Crystal, Space group, Method, Mean density of states in a window of roughly ±0.4 eV centred on EF [states/eV per atom], Highest phonon frequency at q = 0 for the cell used in the calculation [cm⁻¹]
WV2Cr, P4mm, r2SCAN, 0.929, 332.6